Computed values

We ran DFT-PBE on CuHgO2 [P3m1] and found that its density of states within about 0.2 eV of the Fermi level is 0.759 states/eV per atom and its mean Fermi velocity is 1.984 10⁵ m/s.
When RbLi4La [P6/mmm] (-3% uniaxial strain along [0001]) is calculated with DFT (LDA), the density of states within about 0.2 eV of the Fermi level is 0.884 states/eV per atom, the energy relative to the unstrained cell is 1.419 meV/atom and the uniaxial stress, positive in tension is -0.362 GPa.
We ran DFT-PBEsol on Ti2NbC2N [I4mm] (on the lattice of Ti2VC2N) and found that its density of states within about 0.2 eV of the Fermi level is 0.316 states/eV per atom.
When AlV [P-6m2] (+1.5% biaxial strain in the (0001) plane) is calculated with DFT-r2SCAN, the density of states within about 0.2 eV of the Fermi level is 0.568 states/eV per atom.
We ran optB88-vdW on ZnGeSi2N4 [I-4] (-3% uniaxial strain along [001], other dimensions held) and found that its density of states within about 0.2 eV of the Fermi level is 0.068 states/eV per atom.
We ran LAK on Ni6GeSi2 [P31m] (on the lattice of Pd6GeSi2) (remark: doubtful) and found that its density of states within about 0.2 eV of the Fermi level is 0.335 states/eV per atom.
When Sn4ZnSe5 [I4/mmm] is calculated with DFT-PBEsol, the density of states within about 0.2 eV of the Fermi level is 0.105 states/eV per atom.
When AuCuNiSn [Pmn2_1] (+1% uniaxial strain along [001]) is calculated with DFT-r2SCAN, the density of states within about 0.2 eV of the Fermi level is 0.427 states/eV per atom.
When AlBNAs [Pmm2] is calculated with TPSS, the density of states within about 0.2 eV of the Fermi level is 0.201 states/eV per atom and the mean Fermi velocity is 8.298 10⁵ m/s.
We ran DFT-PBE on Hf3TiN4 [R-3m] (+0.8% biaxial strain in the (10-10) plane) and found that its density of states within about 0.2 eV of the Fermi level is 0.332 states/eV per atom, its energy relative to the unstrained cell is 2.138 meV/atom and its mean in-plane stress, positive in tension is 4.013 GPa.
We ran DFT-r2SCAN on MoNi [P4/mmm] and found that its density of states within about 0.2 eV of the Fermi level is 1.005 states/eV per atom and its mean Fermi velocity is 4.044 10⁵ m/s.
When silver aluminum telluride [P-3m1] is calculated with DFT-PBE, the density of states within about 0.2 eV of the Fermi level is 0.168 states/eV per atom, the mean Fermi velocity is 4.859 10⁵ m/s, the shear modulus (Hill average) is 10.87 GPa, the Young's modulus (Hill average) is 30.53 GPa, the elastic constant C11 is 77.72 GPa and the elastic constant C12 is 43.47 GPa.
We ran GFN1-xTB (tight binding) on alpha-titanium(III) oxide (+1% uniaxial strain along [11-20], other dimensions held) and found that its density of states within about 0.2 eV of the Fermi level is 1.830 states/eV per atom, its energy relative to the unstrained cell is 0.982 meV/atom and its uniaxial stress, positive in tension is 2.406 GPa.
When rhombohedral Sb [R-3m] (-0.5% uniaxial strain along [11-20]) is calculated with DFT-PBEsol (remark: doubtful), the density of states within about 0.2 eV of the Fermi level is 0.090 states/eV per atom.
We ran WC on Li4CoZnIn2 [R3m] (-0.8% biaxial strain in the (10-10) plane) and found that its density of states within about 0.2 eV of the Fermi level is 0.449 states/eV per atom, its energy relative to the unstrained cell is 0.610 meV/atom and its mean in-plane stress, positive in tension is -0.922 GPa.
We ran DFT (LDA) on PVSe4 [P-6m2] and found that its density of states within about 0.2 eV of the Fermi level is 0.684 states/eV per atom and its largest spin moment on one atom is 0.000 μB.
We ran DFT-PBE on SrPbRu2O6 [Fm-3m] and found that its density of states within about 0.2 eV of the Fermi level is 0.458 states/eV per atom, its spin polarisation near the Fermi level is 3.76 % and its largest spin moment on one atom is 0.968 μB.
When Ta3NbRu4 [I4/mmm] (+2.4% uniaxial strain along [001]) is calculated with DFT-PBE, the density of states within about 0.2 eV of the Fermi level is 0.858 states/eV per atom and the uniaxial stress, positive in tension is 4.876 GPa.
When Zr2PbO3 [P-6m2] is calculated with DFT-r2SCAN, the density of states within about 0.2 eV of the Fermi level is 0.541 states/eV per atom.
When SnSi3C2Ge2 [Pm] (at 5 GPa) is calculated with DFT-r2SCAN, the density of states within about 0.2 eV of the Fermi level is 0.195 states/eV per atom.
When CuZnS2 [Pmc2_1] is calculated with PBE+D3, the density of states within about 0.2 eV of the Fermi level is 0.667 states/eV per atom.
When Pt4Pd2GeSi2 [Immm] (+3% uniaxial strain along [010], other dimensions held) is calculated with MS2, the density of states within about 0.2 eV of the Fermi level is 0.322 states/eV per atom.
We ran DFT (LDA) on Co2Au3In3 [P3m1] (+3% uniaxial strain along [0001]) and found that its density of states within about 0.2 eV of the Fermi level is 0.538 states/eV per atom, its spin polarisation near the Fermi level is -18.04 %, its largest spin moment on one atom is 1.513 μB and its uniaxial stress, positive in tension is 0.273 GPa.
We ran DFT-r2SCAN on Ta3Al5 [Pmmm] and found that its density of states within about 0.2 eV of the Fermi level is 0.444 states/eV per atom.